DFT-r2SCAN gives interstitial H at the coincidence interface of RuAl(110) with O-terminated α-quartz SiO₂(0001) (most stable interstitial site that displaces no host atom, one solute atom per 1.26 nm², matched at 10:6 surface cells, rotated by 0°, SiO2 strained by 1.1% and -1%) (remark: not checked against measurements; an idealized interface, with no sites tried inside the SiO2; the partner has distorted; may not be fully relaxed; the host has moments that may be an artifact; the interface was relaxed in a higher electronic state) a segregation energy from an interstitial site in bulk RuAl (negative if bound) of -1.10 eV.